Formula & Symmetry & Case & Functional & Bulk modulus [GPa] \\
\hline
Heusler GaVFe$_{2}$ & - & without spin polarization & DFT (r2SCAN) & 247 \\
monoclinic MnVB$_{8}$ & P2/m & - & DFT (r2SCAN) & 257 \\
antiperovskite ZnNi$_{3}$N & - & - & DFT (r2SCAN) & 216 \\
tetragonal Al$_{2}$BeC$_{2}$ & I$\bar{4}$2d & - & DFT (r2SCAN) & 178 \\
monoclinic PdZnF$_{6}$ & P2$_{1}$/c & - & r²SCAN+rVV10 & 38 \\
hexagonal SnZrLi & P6$_{3}$/mmc & without spin polarization & DFT (r2SCAN) & 83 \\
NiOs2Ir2 & I4/mmm & no spin & DFT (r2SCAN) & 353 \\
tetragonal NaB$_{3}$C & P4/mbm & - & DFT (r2SCAN) & 161 \\
BaSi & Cmcm & - & DFT (r2SCAN) & 35 \\
zircon-type titanium orthosilicate & - & - & DFT (r2SCAN) & 248 \\
AuSiP & R3m & - & DFT (r2SCAN) & 88 \\
trigonal In$_{2}$Pd$_{3}$Tb & P$\bar{3}$m1 & - & DFT (PBE) & 105 \\
tetragonal ZnCu$_{6}$Ni & P4/mmm & - & DFT (r2SCAN) & 165 \\
CeB4C2 & I4/mmm & - & DFT (PBE) & 232 \\
TiIrSi & Pnma & - & DFT (r2SCAN) & 226 \\
tetragonal Ni$_{6}$CrSi & P4/mmm & - & DFT (r2SCAN) & 209 \\
Ruddlesden-Popper Mo$_{2}$Sr$_{3}$O$_{7}$ & - & - & DFT (PBE) & 149 \\
rhombohedral Fe$_{23}$B$_{3}$C$_{3}$ & R3m & - & DFT (r2SCAN) & 183 \\
rhombohedral indium(II) sulfide & R$\bar{3}$m & - & r²SCAN+rVV10 & 55 \\
orthorhombic In$_{2}$LiSbO$_{6}$ & Pmn2$_{1}$ & - & DFT (r2SCAN) & 146 \\
trigonal CoNiSe$_{2}$ & P$\bar{3}$m1 & - & DFT (r2SCAN) & 91 \\
cubic CuRuMgSc & F$\bar{4}$3m & - & DFT (r2SCAN) & 114 \\
hexagonal Li$_{7}$B$_{2}$ & P$\bar{6}$m2 & - & DFT (r2SCAN) & 24 \\
hexagonal TlCdRa & P6$_{3}$/mmc & - & DFT (r2SCAN) & 26 \\